r2SCAN + Boltzmann transport with a constant relaxation time gives tetragonal Ca1 Ge1 H1 Ni1 in #129 (r²SCAN geometry) (remark: this method missed its lab check on Hall coefficients for a constant mean free path; so anisotropic that a polycrystal's value can lie far from the mean) an ordinary weak-field Hall coefficient at 295 K (negative if electron-like) (field along a) of 2.10 ×10⁻¹⁰ m³/C, an ordinary weak-field Hall coefficient at 295 K (negative if electron-like) (field along c) of -0.953 ×10⁻¹⁰ m³/C and an ordinary weak-field Hall coefficient at 295 K (negative if electron-like) (averaged over directions) of 1.09 ×10⁻¹⁰ m³/C.

HSE06 predicts that Sc/F co-substituted polar orthorhombic HfO2, Sc at 3.12% of the cation sublattice and F at 1.56% of the anion sublattice (no applied stress, random alloy modelled by one Hf31ScO63F SQS, single-domain, axis convention: 1 the longest axis, 3 parallel to P on the fluorite-referenced branch) (remark: not checked against measurements) has a piezoelectric constant e33 of -1.25 C/m², a piezoelectric constant e31 of -1.83 C/m², a piezoelectric constant e32 of -1.39 C/m², a piezoelectric constant e15 of -0.31 C/m² and a piezoelectric constant e24 of 0.51 C/m².

rev-vdW-DF2 predicts that the reaction AlH2(dmap)* → AlH(dmap)* + H* on Al/Ni-terminated NiAl(110) (dmap: 1-dimethylamino-2-propoxide) (remark: this method puts whole depositions too far uphill) has a reaction energy (each species adsorbed separately) of -0.23 eV.

r2SCAN predicts that an O atom (bonded to 2 Ga and 1 Zn; 2.83 Å from the defect) at an O vacancy holding two H (charge +2; as one H on metal and a hydroxyl; the missing O was bonded to 1 In, 1 Ga and 1 Zn; nearest metals Ga at 1.8 Å, In at 2.4 Å, Zn at 2.5 Å, Zn at 3.0 Å and Ga at 3.6 Å) in amorphous InGaZnO4 (remark: not checked against measurements; a learned potential made the glass; without the cell's charged background, about 0.2 eV higher per unit of positive charge; with the core hole its sign may differ) has an initial-state O 1s binding-energy shift (relative to its element's mean in the defect-free film) of 0.08 eV and an initial-state O 1s binding-energy shift (relative to the same atom without the defect) of 0.09 eV.

ωB97M-V//ωB97X-D3(BJ) predicts that Cl atom elimination from RuCl3(NH2) upon gas-phase electron capture to leave the RuCl2(NH2)⁻ anion (remark: not checked against measurements) has a thermochemical threshold energy at 0 K of -0.09 eV.

HSE06 on r2SCAN+rVV10 geometries predicts that centrosymmetric orthorhombic (Pbcn) Hf0.5Zr0.5O2 with Mg dopants on 3.12% of the metal sites and dopant-compensating vacancies on 1.56% of the O sites (fully relaxed, single Zr16Hf15MgO63 SQS) (remark: not checked against measurements) has an energy relative to the polar Pca21 phase of 40.2 meV per formula unit.

ωB97M-V/SMD//B3LYP-D4 with 12 explicit outer waters predicts that the reaction [TaO(OH)3(H2O)2] + C4H6O5 ⇌ [Ta(C4H4O5)(OH)3(H2O)] + 2 H2O in aqueous solution (ligand, in any protonation state: L-malate) (remark: not checked against measurements, and ωB97M-V/SMD's mean absolute error on binding constants is 1.8 log units) has a log10 of the equilibrium constant at 25 °C of 5.3 and a standard Gibbs energy of reaction at 25 °C of -30.0 kJ/mol.

PBEsol predicts that alpha-molybdenum digermanide (r2SCAN-optimized geometry with lattice parameters b < a < c) has a ballistic conductance per area (across the (001) plane) of 0.0928 ×10¹⁵ S/m², a ballistic conductance per area (across the (100) plane) of 0.0875 ×10¹⁵ S/m², a ballistic conductance per area (across the (010) plane) of 0.105 ×10¹⁵ S/m², a ballistic conductance per area (across the (110) plane) of 0.103 ×10¹⁵ S/m², a ballistic conductance per area (across the (101) plane) of 0.0930 ×10¹⁵ S/m² and a ballistic conductance per area (across the (011) plane) of 0.106 ×10¹⁵ S/m².

RPBE ΔSCF on r2SCAN+rVV10 geometries gives a surface Mo atom (bonded to 2 O and 10 Mo, and to C of the adsorbate; 1.0 Å below the adsorbate-free surface's top heavy atom) beside reacted GaEt3 (split into C4H10Ga (on O) and C2H5 (on Mo)) on Mo(110) slab with a p(2×1) array of O adatoms in threefold-coordinated hollows (½ monolayer) (surface coverage 0.89 nm⁻²) (remark: its lab check passed, but had no case like this; other products may be lower) a core-level Mo 3d5/2 binding energy (from the Fermi level, calibrated to one measured line) of 228.32 eV and a core-level Mo 3d5/2 binding-energy shift (relative to the substrate's own line) of 0.42 eV.

r2SCAN gives C_i-N_Si in c-silicon (defect charge of -1) (remark: such values missed their lab check; one k-point can split like atoms by about 0.3 eV; the frozen core may make Si's shifts 10 to 20% too large) an initial-state Si 2p binding-energy shift from the perfect crystal (one atom 4.8 Å from the defect's centre) of -0.37 eV and an initial-state Si 2p binding-energy shift from the perfect crystal (mean over 2 atoms 5.0 Å from the defect's centre) of -0.32 eV.

r2SCAN+rVV10 predicts that a surface W atom (bonded to 10 W, and to C and Pt of the adsorbate; 0.1 Å above the adsorbate-free surface's top heavy atom) beside reacted Pt(MeCp)Me3 (split into C8H13Pt (on W) and CH3 (on W)) on pristine tungsten (110) substrate (surface coverage 0.88 nm⁻²) (remark: other products may be lower) has a shortest bond length W-W of 2.72 Å, a longest bond length W-W of 3.35 Å, a bond length W-C (to the adsorbate) of 2.53 Å and a bond length W-Pt (to the adsorbate) of 2.65 Å.

r2SCAN gives a Co_Ge center in zinc-blende GeSi (remark: this charge state isn't settled) a distance from the Co atom to its nearest neighbour, Si (charge -1) of 2.17 Å and a displacement of the Co atom from the lattice site (charge -1) of 0.24 Å.